Simulation summary

compound & symmetry & case & method & remark & result \\
\hline
Mn2IrCo2PtAl2 & P-4m2 & - & PBEsol+DMFT & - & maximum PM-phase persistent d-shell moment 3.583 Bohr magnetons; largest instantaneous d-shell magnetic moment 3.741 Bohr magnetons \\
RuCo$_2$Al & - & (110) thin film, around 8 angstroms thick, outermost aluminum swapped out for platinum & PBEsol+DMFT & - & maximum PM-phase persistent d-shell moment 1.036 Bohr magnetons; largest instantaneous d-shell magnetic moment 1.714 Bohr magnetons; quasi-particle mass in units of the bare band mass 2.228 \\
V$_2$W$_2$CN$_3$ & No. 42 & neutral W vacancy (Vac$_\text{W}$), 24-atom supercell & PBEsol+DMFT & - & maximum PM-phase persistent d-shell moment 0.490 Bohr magnetons; largest instantaneous d-shell magnetic moment 1.763 Bohr magnetons \\
Pd$_3$Tl$_2$Se$_2$ & No. 166 & - & PBEsol+DMFT & - & maximum PM-phase persistent d-shell moment 0.037 Bohr magnetons; largest instantaneous d-shell magnetic moment 0.774 Bohr magnetons; quasi-particle mass in units of the bare band mass 1.046 \\
La$_2$Ni$_2$Au & No. 65 & Ba-on-La substitution (Ba$_\text{La}$), dopant: Ba, 25% & PBEsol+DMFT & - & maximum PM-phase persistent d-shell moment 0.091 Bohr magnetons; largest instantaneous d-shell magnetic moment 0.995 Bohr magnetons \\
MnAu$_6$Ag$_2$ & No. 12 & - & PBEsol+DMFT & - & maximum PM-phase persistent d-shell moment 3.872 Bohr magnetons; largest instantaneous d-shell magnetic moment 3.956 Bohr magnetons \\
Nb$_2$MoGa$_2$ (100) surface & No. 127 & 6.7 Å thick film & PBEsol+DMFT & - & maximum PM-phase persistent d-shell moment 0.143 Bohr magnetons; largest instantaneous d-shell magnetic moment 1.798 Bohr magnetons; quasi-particle mass in units of the bare band mass 1.112 \\
Co$_5$Te$_6$ & No. 148 & - & PBEsol+DMFT & - & maximum PM-phase persistent d-shell moment 0.299 Bohr magnetons; largest instantaneous d-shell magnetic moment 1.390 Bohr magnetons; quasi-particle mass in units of the bare band mass 1.447 \\
Mn$_4$CuS$_8$ & No. 216 & - & PBEsol+DMFT & not the ground state & maximum PM-phase persistent d-shell moment 3.015 Bohr magnetons; largest instantaneous d-shell magnetic moment 3.279 Bohr magnetons \\
ilmenite NiTiO3 & R-3 & Sc substituting for Ti, 1 in 8 & PBEsol+DMFT & not the ground state & maximum PM-phase persistent d-shell moment 1.838 Bohr magnetons; largest instantaneous d-shell magnetic moment 1.888 Bohr magnetons \\
CrCo5Ga4 & P4/mmm & (110) surface, 4.0 Å film & PBEsol+DMFT & - & maximum PM-phase persistent d-shell moment 0.966 Bohr magnetons; largest instantaneous d-shell magnetic moment 2.283 Bohr magnetons; quasi-particle mass in units of the bare band mass 2.637 \\
NiCl2 & P63mc & Te substituting for Cl (site 2 of 2), 1 in 16 & PBEsol+DMFT & - & maximum PM-phase persistent d-shell moment 1.882 Bohr magnetons; largest instantaneous d-shell magnetic moment 1.915 Bohr magnetons \\